DFT results

Formula	Symmetry	Case	Functional	Remark	Result
Ni8Pt2Co	C2/m, monoclinic	(010) in-plane biaxial strain of +1%	DFT-LDA	-	density of states N(E) averaged over approximately EF ± 0.4 eV 1.504 states/eV per atom; spin polarization near the Fermi level -49.94 %; largest local spin magnetic moment μ_spin 1.776 Bohr magnetons
MnCa2O3Br	P4/nmm, tetragonal	-	r²SCAN+D3(BJ)	not the ground state	density of states N(E) averaged over approximately EF ± 0.4 eV 0.145 states/eV per atom; spin polarization near the Fermi level 100 %; G_Hill 37.17 GPa; E_VRH 91.33 GPa; C11 157.4 GPa; C12 66.58 GPa
FeMnRb2C6N6	Fm-3m, cubic	+1% uniaxial strain parallel to [111]	r2SCAN meta-GGA	-	density of states N(E) averaged over approximately EF ± 0.4 eV 0.257 states/eV per atom; spin polarization near the Fermi level -99.98 %; largest local spin magnetic moment μ_spin 1.006 Bohr magnetons; ΔE vs. the undeformed cell 0.051 meV/atom; longitudinal stress in uniaxial tension (+) or compression (−) 0.124 GPa
Mn4WNb	P-3m1, trigonal	-	r2SCAN meta-GGA	-	density of states N(E) averaged over approximately EF ± 0.4 eV 1.311 states/eV per atom; G_Hill 87.79 GPa; E_VRH 239.4 GPa; C11 415.9 GPa; C12 248.5 GPa; C13 212.5 GPa